Simulation summary

DFT (PBEsol) gives Al$_2$SSe$_2$ monolayer, α-In$_2$Se$_3$ structure, sulfur-aluminum-selenium-aluminum-selenium from the bottom (polar structure (tetrahedral metal below), homogeneous polarization reversal with the lattice held fixed) (remark: not checked against measurements) a switching barrier (from the polar form) of 99.07 meV per 5-atom cell and a switching barrier (back from the reversed form) of 44.56 meV per 5-atom cell.